DFT results

Compound; Functional; Remark; d_min(Lu–S) in charge state +1 [Å]; Lu Bader charge, charge state +1 [e]; M_tot (spin only, q = 0) [Bohr magnetons]; d_min(Lu–S) in charge state 0 [Å]; Lu Bader charge, charge state 0 [e]; d_min(Lu–S) in charge state -1 [Å]
Lu-for-W substitution in a freestanding 2H-phase WS2 monolayer; DFT-HSE06; such sites, shapes and spins missed their lab check; 2.56; 1.78; 1; 2.57; 1.76; 2.56